r²SCAN predicts that a neutral O vacancy in CaNd3Ru4O12 (Pm) (O-rich) has a formation enthalpy of 4.12 eV.
r²SCAN predicts that a neutral V(O) center in ordered Mg₀.₅Zn₀.₅O (#26) (O-rich chemical potentials) has a formation enthalpy of 5.14 eV.
r²SCAN predicts that a neutral V(O) center in BiReO₄ (#63) (O-rich chemical potentials) has a formation enthalpy of 4.28 eV.
r²SCAN predicts that a neutral Sn vacancy in KPdSn3 (I4mm) (Sn-rich) has a formation enthalpy of 1.09 eV.
r²SCAN predicts that a neutral V(Co) center in CoRu (#51) (Co-rich chemical potentials) has a formation enthalpy of 1.76 eV.
r²SCAN+rVV10 predicts that a neutral V(Te) center in ordered Mg₀.₅Zn₀.₅Te (#122) (Te-rich chemical potentials) has a formation enthalpy of 3.62 eV.
r²SCAN gives a neutral V(O) center in thortveitite-type indium pyrosilicate (O-rich chemical potentials) a formation enthalpy of 5.40 eV.
HSE06 gives a neutral V(O) center in GaAlO₃ (#148) (O-rich chemical potentials) a formation enthalpy of 5.62 eV.
r²SCAN predicts that a neutral O vacancy in Mg3InGaO6 (R3m) (O-rich) has a formation enthalpy of 4.72 eV.
r²SCAN gives a neutral Ga vacancy in TaWGaB2 (Pmmn) (Ga-rich) a formation enthalpy of 0.77 eV.
r²SCAN predicts that a neutral Hf vacancy in HfPtSn (F-43m) (Hf-rich) has a formation enthalpy of 4.90 eV.
r²SCAN+U predicts that a neutral V(Co) center in caesium hexafluorocobaltate(IV) (#225) (Co-rich chemical potentials) has a formation enthalpy of 10.80 eV.
r²SCAN+rVV10 gives a neutral V(S) center in Ac₃BiS₃ (#161) (S-rich chemical potentials) a formation enthalpy of 4.77 eV.
r²SCAN predicts that a neutral v(O) center in LiMgAl₄V₆O₁₆ (#160) (O-rich chemical potentials) has a formation enthalpy of 5.76 eV.
r²SCAN gives a neutral V(O) center in CuRh₂O₄ (#141) (O-rich chemical potentials) a formation enthalpy of 2.91 eV.
r²SCAN gives a neutral V(C) center in PaTaC₂ (#166) (C-rich chemical potentials) a formation enthalpy of 1.90 eV.
r²SCAN+U gives a neutral V(O) center in Sr₂MnSbO₆ (#87) (O-rich chemical potentials) a formation enthalpy of 3.87 eV.
r²SCAN+rVV10 predicts that a neutral V(Sn) center in tin monotelluride (#62) (Sn-rich chemical potentials) has a formation enthalpy of 1.13 eV.
r²SCAN+rVV10 gives a neutral Se vacancy in Cd4Se3S (Pmn21) (Se-rich) a formation enthalpy of 2.92 eV.
r²SCAN predicts that a neutral V(O) center in MgAl₁₀O₁₆ (#160) (O-rich chemical potentials) has a formation enthalpy of 7.06 eV.
r²SCAN predicts that a neutral V(Ag) center in Na₃Li₄SrAg₂Mg₂Te₈ (#12) (Ag-rich chemical potentials) has a formation enthalpy of 1.03 eV.
r²SCAN gives a neutral O vacancy in PdPt3Sc4O14 (R-3m) (O-rich) a formation enthalpy of 2.33 eV.
r²SCAN+rVV10 predicts that a neutral V(Ba) center in Ba₂SrAs₄ (#43) (Ba-rich chemical potentials) has a formation enthalpy of 4.85 eV.
r²SCAN+rVV10 predicts that a neutral Te vacancy in TlPr4Te3 (I4/mmm) (Te-rich) has a formation enthalpy of 4.47 eV.
r²SCAN predicts that a neutral V(N) center in LiScZr₂N₄ (#166) (N-rich chemical potentials) has a formation enthalpy of 3.51 eV.
r²SCAN+U gives a neutral V(O) center in Rb₂CoTe₃O₁₂ (#12) (O-rich chemical potentials) a formation enthalpy of 1.61 eV.
r²SCAN+rVV10 gives a neutral V(Al) center in Na₃Al₃Sb₄ (#220) (Al-rich chemical potentials) a formation enthalpy of 0.98 eV.
PBEsol gives a neutral V(N) center in CaZr₂₀Nb₆N₂₇ (#225) (N-rich chemical potentials) a formation enthalpy of 1.15 eV.
r²SCAN+rVV10 predicts that a neutral V(Cd) center in HgCd₄ZnTe₂Se₄ (#5) (Cd-rich chemical potentials) has a formation enthalpy of 2.94 eV.
r²SCAN gives a neutral Al vacancy in Zr3Al3C5 (P63/mmc) (Al-rich) a formation enthalpy of 3.12 eV.
r²SCAN gives a neutral V(Mn) center in MnNiAl₂ (#123) (Mn-rich chemical potentials) a formation enthalpy of 1.28 eV.
r²SCAN+rVV10 predicts that a neutral V(Sc) center in K₂ScSbSe₄ (#166) (Sc-rich chemical potentials) has a formation enthalpy of 8.03 eV.